Relaxed structures from a DFT study of the aqueous cleavage of the In-N bond of InCl2(H2O)-NHIn(OH)2(H2O) (a cluster model of InN) by HF; 3 further explicit waters

They can include metastable forms and fragments. Learned potentials proposed many of the starting structures.

The reactants' complex (2 Cl, 1 F, 14 H, 2 In, 1 N and 7 O atoms, singlet), relaxed in B3LYP-D4 in a continuum of water:
27
pbc="F F F"
O 0.242 -3.115 0.302
In 0.09 -1.071 0.311
O -1.861 -0.097 0.457
O -0.312 -1.169 -1.925
N 1.432 0.597 0.088
In 0.422 2.357 -0.722
O -1.636 2.048 -0.955
Cl 1.407 4.559 -0.852
Cl 0.932 1.584 -3.106
F -1.47 1.032 2.752
O 0.167 -0.876 2.576
O 0.724 -3.62 -2.284
O -0.073 2.782 1.504
H 0.739 -3.429 1.074
H -1.891 0.327 1.364
H 0.107 -2.002 -2.275
H 0.063 -0.415 -2.43
H 2.206 0.336 -0.53
H -1.852 1.938 -1.894
H -1.869 0.712 -0.175
H -0.47 -0.123 2.811
H 1.849 0.816 0.997
H -0.155 -1.667 3.039
H 0.667 -3.603 -1.29
H 1.671 -3.652 -2.487
H -0.489 3.644 1.655
H -0.642 2.108 1.995

The products' complex (2 Cl, 1 F, 14 H, 2 In, 1 N and 7 O atoms, singlet), relaxed in B3LYP-D4 in a continuum of water:
27
pbc="F F F"
O -0.879 -2.215 -1.397
In 0.524 -1.751 0.333
O 1.829 -0.878 1.999
O -1.121 -1.038 1.385
N 1.566 -0.43 -1.078
In -1.461 1.87 -1.458
O -2.131 1.162 0.586
Cl -3.253 3.517 -1.375
Cl -0.591 2.384 -3.733
F -2.056 -0.039 -2.064
O 1.174 1.67 1.979
O 1.156 -3.697 0.457
O 0.386 2.107 -0.512
H -1.553 -2.876 -1.171
H 2.784 -0.964 1.846
H 0.415 1.817 2.563
H -0.888 -0.92 2.319
H 2.579 -0.442 -0.932
H -3.092 1.037 0.638
H 1.632 0.111 2.038
H -1.378 -1.388 -1.671
H 0.838 1.865 1.054
H -1.715 0.272 0.9
H 1.704 -3.809 1.249
H 1.389 -0.684 -2.054
H 1.225 0.544 -0.93
H 0.916 2.775 -0.973

An intermediate (2 Cl, 1 F, 14 H, 2 In, 1 N and 7 O atoms, singlet), relaxed in B3LYP-D4 in a continuum of water:
27
pbc="F F F"
O 2.501 -1.2 0.939
In 0.305 -1.737 0.246
O -1.849 -2.196 -0.413
O 0.649 -3.748 0.402
N 0.451 -0.317 -1.348
In -1.082 1.276 -1.558
O -1.892 1.043 0.584
Cl -2.663 3.195 -1.621
Cl -0.288 1.669 -3.912
F -2.499 -0.265 -1.983
O 1.543 1.321 1.581
O -0.326 -0.555 1.862
O 0.511 2.628 -0.544
H 3.162 -1.289 0.233
H -2.173 -1.495 -1.056
H 0.811 0.72 1.891
H -1.945 1.899 1.036
H 1.37 0.132 -1.307
H -1.339 0.437 1.18
H -1.936 -3.048 -0.867
H 2.466 -0.24 1.16
H 1.81 1.848 2.349
H 1.549 -3.893 0.732
H -0.624 -1.057 2.636
H 0.437 -0.818 -2.24
H 0.155 3.485 -0.26
H 0.894 2.206 0.276

The products' complex (2 Cl, 1 F, 14 H, 2 In, 1 N and 7 O atoms, singlet), relaxed in B3LYP-D4 in a continuum of water:
27
pbc="F F F"
O -2.875 0.895 1.141
In -0.618 0.265 1.232
O -1.048 -0.981 2.843
O 1.601 -0.204 1.223
N -0.138 1.961 2.679
In 1.621 -1.214 -2.69
O 1.589 0.942 -1.991
Cl 3.022 -0.475 -4.538
Cl 1.735 -3.662 -3.138
F 2.488 -1.468 -0.808
O -0.326 1.52 -0.429
O -1.168 -1.413 -0.186
O -0.467 -1.107 -2.64
H -3.329 0.803 1.996
H -1.35 -1.844 2.524
H 0.797 1.169 -1.357
H 1.863 -0.724 1.999
H 0.254 1.612 3.559
H 1.532 1.571 -2.727
H -0.821 -2.275 0.094
H -3.017 1.818 0.871
H -1.127 1.544 -0.974
H 1.943 -0.708 0.424
H -0.891 -1.296 -1.167
H 0.544 2.613 2.281
H -0.971 2.506 2.917
H -0.845 -1.847 -3.138

The products' complex (2 Cl, 1 F, 14 H, 2 In, 1 N and 7 O atoms, singlet), relaxed in B3LYP-D4 in a continuum of water:
27
pbc="F F F"
O 1.036 2.968 -0.596
In 0.873 1.051 0.206
O 0.429 0.239 -1.852
O -1.316 1.378 0.713
N 1.411 1.887 2.261
In -2.405 -2.038 -0.966
O -1.073 -2.589 0.794
Cl -3.615 -0.936 -2.828
Cl -3.757 -4.025 -0.623
F -2.995 -0.515 0.346
O 3.161 0.731 -0.207
O 0.852 -0.94 0.871
O -0.613 -2.091 -2.047
H 0.885 2.939 -1.552
H -0.134 0.829 -2.378
H 3.5 1.317 -0.904
H -1.678 2.15 0.249
H 0.791 1.529 2.992
H 0.015 -0.7 -1.927
H -0.298 -1.905 0.862
H -1.544 -2.553 1.641
H 3.375 -0.171 -0.501
H -1.967 0.63 0.559
H 1.355 -1.04 1.693
H 2.368 1.65 2.536
H 0.006 -2.702 -1.618
H 1.338 2.908 2.276

The reactants' complex (2 Cl, 1 F, 14 H, 2 In, 1 N and 7 O atoms, singlet), relaxed in B3LYP-D4 in a continuum of water:
27
pbc="F F F"
O -0.449 -3.261 0.144
In 0.24 -1.319 0.067
O -1.822 -0.393 0.082
O 0.287 -1.409 -2.233
N 1.321 0.565 -0.073
In 0.237 2.214 -0.973
O -1.772 1.787 -1.359
Cl 1.116 4.467 -1.107
Cl 0.941 1.477 -3.336
F -1.583 0.75 2.419
O 0.218 -1.016 2.338
O 2.331 -2.35 0.146
O -0.447 2.669 1.191
H -1.417 -3.251 0.168
H -1.908 0.027 0.982
H 0.45 -0.548 -2.688
H -0.528 -1.767 -2.622
H 2.185 0.409 -0.6
H -1.903 1.651 -2.31
H -1.878 0.395 -0.553
H -0.492 -0.314 2.514
H 1.613 0.83 0.872
H -0.069 -1.817 2.806
H 2.988 -1.897 0.7
H 2.289 -3.26 0.487
H -1.032 3.44 1.257
H -0.916 1.92 1.684
